DFT results

r2SCAN+U+rVV10 gives Cr3SeI7 (space group P3m1) a magnetization of 0.30 T.

hybrid DFT (HSE06) gives thallium bismuth uranium sulfide (Tl2Bi2US6) (space group C2/m, no. 12) a theoretical band gap of 2.15 eV.

r2SCAN+rVV10 predicts that Pu3TeCl7 (space group P3m1) has an E(VB) − E(VB−1) in the spin channel of the valence-band maximum of 0.00 eV and an absolute energy difference between the majority- and minority-spin VBMs of 0.94 eV.

DFT (r2SCAN) predicts that the Ni-Ru-Pt compound NiRu2Pt8 (space group C2/m, no. 12) has a single-crystal elastic constant C11 of 415 GPa, a single-crystal elastic constant C12 of 200 GPa, a single-crystal elastic constant C13 of 171 GPa, a single-crystal elastic constant C22 of 379 GPa, a single-crystal elastic constant C23 of 212 GPa and a single-crystal elastic constant C33 of 389 GPa.

DFT (r2SCAN) gives SrIn2Si2O8 (space group P21/c) a cell volume per atom of 15.1 Å³/atom.

r2SCAN+U+rVV10 gives strontium chromium bromide (Sr2CrBr6) (space group P21/c, no. 14) a shortest Cr–Br distance of 2.54 Å and a shortest Sr–Br distance of 3.09 Å.

DFT (r2SCAN) predicts that the La-Co-Ag compound La4Co2Ag5 (space group P2/m, no. 10) has a ρ × λ (worst axis) of 29.9 ×10⁻¹⁶ Ω m² and a charge-current spin polarization Pj of 41 %.

DFT (r2SCAN) gives the 119Sn Mössbauer spectrum of bismuth cobalt tin oxide (BiCoSnO5) (space group C2/c, no. 15) a Sn isomer shift δ (vs. CaSnO3 or SnO2) of 0.15 mm/s, a QS(Sn) of -0.75 mm/s, an electric field gradient Vzz at Sn of 8.64 ×10²¹ V/m² and an EFG asymmetry parameter η at the Sn site of 0.51.